formula & case & method & remark & result \\
\hline
AlN:Se (P6_3mc, N_Se = 6.7×10²⁰ cm⁻³, substitutional on 1.39% of the N sublattice) & periodic array of neutral dopants, at the undoped r2SCAN lattice, site symmetry m, no spin-orbit coupling & LAK on r2SCAN geometries & not checked against measurements & zone-folding-corrected conduction-band group velocity relative to the undoped band's, at the Fermi level that one electron per dopant would give 0.90; unfolded conduction band (CB) weight at the Fermi level for an electron density equal to the dopant density 78 %; proportion of conduction-band wavefunction weight on Se sites at E_F assuming one electron per dopant 1.0 %; projected weight of the undoped conduction band on the atom to be replaced, at the level one electron per dopant would reach 0.7 % \\
SnO2 (P42/mnm) with Se on 4.17% of the Sn sites (1.1×10²¹ cm⁻³) & periodic array of neutral dopants, at the undoped r2SCAN lattice, no spin-orbit coupling & DFT-r2SCAN & not checked against measurements & zone-folding-corrected conduction-band group velocity relative to the undoped band's, at the Fermi level that one electron per dopant would give 0.91; unfolded conduction band (CB) weight at the Fermi level for an electron density equal to the dopant density 86 %; proportion of conduction-band wavefunction weight on Se sites at E_F assuming one electron per dopant 2.5 %; projected weight of the undoped conduction band on the atom to be replaced, at the level one electron per dopant would reach 2.2 % \\
In-site-doped InGaZnO4 (R3m, Ge/(Ge + In) = 4 at.%, N_Ge = 4.9×10²⁰ cm⁻³) & crystal with Ga and Zn in separate layers, periodic array of neutral dopants, at the undoped r2SCAN lattice, no spin-orbit coupling & LAK on r2SCAN geometries & not checked against measurements & doped-to-undoped band velocity ratio at the Fermi surface, corrected for supercell band folding 0.99; retained spectral weight (unfolded band, Fermi surface) 98 %; Ge-derived fraction of the band at the Fermi level E_F 1.7 %; projected weight of the undoped band on the atom to be replaced, at the Fermi surface 1.1 % \\
F-43m GaSb with [C_Sb] = 1.1×10²¹ cm⁻³ (6.25% of Sb sites) & periodic array of neutral dopants, at the undoped r2SCAN+rVV10 lattice, no spin-orbit coupling & DFT-r2SCAN & not checked against measurements & doped-to-undoped band velocity ratio at the Fermi surface, corrected for supercell band folding 0.94; retained spectral weight (unfolded band, Fermi surface) 85 %; C-derived fraction of the band at the Fermi level E_F 1.2 %; projected weight of the undoped band on the atom to be replaced, at the Fermi surface 4.7 % \\
S-doped 2H-MoTe2 (P63/mmc, 6.25% of Te sites substituted, 1.6×10²¹ cm⁻³) & bulk layered crystal, periodic array of neutral dopants, at the undoped r2SCAN+rVV10 lattice, no spin-orbit coupling & LAK on r2SCAN+rVV10 geometries & not checked against measurements & zone-folding-corrected conduction-band group velocity relative to the undoped band's, at the Fermi level that one electron per dopant would give 0.96; unfolded conduction band (CB) weight at the Fermi level for an electron density equal to the dopant density 71 %; proportion of conduction-band wavefunction weight on S sites at E_F assuming one electron per dopant 0.8 %; projected weight of the undoped conduction band on the atom to be replaced, at the level one electron per dopant would reach 1.0 % \\
Zn2SnO4 (P4122) with Ge on 12.5% of the Sn sites (1.5×10²¹ cm⁻³) & periodic array of neutral dopants, at the undoped r2SCAN lattice, no spin-orbit coupling & LAK on r2SCAN geometries & not checked against measurements & zone-folding-corrected conduction-band group velocity relative to the undoped band's, at the Fermi level that one electron per dopant would give 1.01; unfolded conduction band (CB) weight at the Fermi level for an electron density equal to the dopant density 99 %; proportion of conduction-band wavefunction weight on Ge sites at E_F assuming one electron per dopant 2.1 %; projected weight of the undoped conduction band on the atom to be replaced, at the level one electron per dopant would reach 2.8 % \\
Zn2SnO4 (P4122) with Sb on 25% of the Sn sites (3.1×10²¹ cm⁻³) & periodic array of neutral dopants, at the undoped r2SCAN lattice, no spin-orbit coupling & TASK on r2SCAN geometries & not checked against measurements & doped-to-undoped band velocity ratio at the Fermi surface, corrected for supercell band folding 0.92; retained spectral weight (unfolded band, Fermi surface) 72 %; Sb-derived fraction of the band at the Fermi level E_F 26 %; projected weight of the undoped band on the atom to be replaced, at the Fermi surface 6.4 % \\
Si3Ge (P-4m2) with a substitutional Be concentration of 7.5×10²⁰/cm³ (6.25% of Ge lattice sites) & ordered alloy, periodic array of neutral dopants, at the undoped r2SCAN lattice, no spin-orbit coupling & HSE06 on r2SCAN geometries & not checked against measurements & doped-to-undoped band velocity ratio at the Fermi surface, corrected for supercell band folding 1; retained spectral weight (unfolded band, Fermi surface) 83 %; Be-derived fraction of the band at the Fermi level E_F 5.5 %; projected weight of the undoped band on the atom to be replaced, at the Fermi surface 2.1 % \\
ZnO (P63mc) with V on 1.39% of the Zn sites (5.9×10²⁰ cm⁻³) & periodic array of neutral dopants, at the undoped r2SCAN lattice, no spin-orbit coupling & TASK on r2SCAN geometries & not checked against measurements & doped-to-undoped band velocity ratio at the Fermi surface, corrected for supercell band folding 0.97; retained spectral weight (unfolded band, Fermi surface) 96 %; V-derived fraction of the band at the Fermi level E_F 2.4 %; projected weight of the undoped band on the atom to be replaced, at the Fermi surface 0.7 % \\
ZnSe (F-43m) with I on 6.25% of the Se sites (1.4×10²¹ cm⁻³) & periodic array of neutral dopants, at the undoped r2SCAN lattice, no spin-orbit coupling & DFT-r2SCAN & not checked against measurements & doped-to-undoped band velocity ratio at the Fermi surface, corrected for supercell band folding 1; retained spectral weight (unfolded band, Fermi surface) 95 %; I-derived fraction of the band at the Fermi level E_F 2.3 %; projected weight of the undoped band on the atom to be replaced, at the Fermi surface 2.7 % \\
GaAlAs2 (P-4m2) with Zn on 12.5% of the Al sites (1.4×10²¹ cm⁻³) & ordered alloy, periodic array of neutral dopants, at the undoped r2SCAN lattice, no spin-orbit coupling & DFT-r2SCAN & not checked against measurements & doped-to-undoped band velocity ratio at the Fermi surface, corrected for supercell band folding 1.01; retained spectral weight (unfolded band, Fermi surface) 80 %; Zn-derived fraction of the band at the Fermi level E_F 5.1 %; projected weight of the undoped band on the atom to be replaced, at the Fermi surface 1.1 % \\
4H polytype of SiC (P6₃mc) in which sulfur occupies 1.56% of the silicon sites (7.6×10²⁰ dopants per cm³) & periodic array of neutral dopants, site beside 4 C (hexagonal), at the undoped r2SCAN lattice, site symmetry m, no spin-orbit coupling & LAK on r2SCAN geometries & not checked against measurements; another form is close in energy, and other methods may prefer it & zone-folding-corrected conduction-band group velocity relative to the undoped band's, at the Fermi level that one electron per dopant would give 1.03; unfolded conduction band (CB) weight at the Fermi level for an electron density equal to the dopant density 78 %; proportion of conduction-band wavefunction weight on S sites at E_F assuming one electron per dopant 2.5 %; projected weight of the undoped conduction band on the atom to be replaced, at the level one electron per dopant would reach 1.2 % \\